DFT results

| crystal | system | theory | remark | In 3d core-level shift (CLS) from the mean In binding energy in the pristine film [eV] |
|---|---|---|---|---|
| amorphous InGaZnO$_{4}$ cooled from the melt at 3 K/ps | In atom (neighbours O at 2.12, 2.12, 2.27, 2.40 and 2.46 Å; H at 1.75 Å; nearest metal In at 3.23 Å; 1.75 Å from the defect) at an O vacancy holding one H (charge -1; as H on metal; the missing O was bonded to 2 In and 1 Ga; nearest metals Ga at 1.5 Å, In at 1.8 Å, In at 2.3 Å, Zn at 3.1 Å and Zn at 3.2 Å) | HSE06 ΔSCF on r²SCAN geometries | not checked against measurements; a learned potential made the glass; it may ionize in a larger cell; metals trap two of the electrons, and in HSE06 such forms are almost never as stable as charge +1; without the cell's charged background, about 0.2 eV higher per unit of positive charge | -0.60 |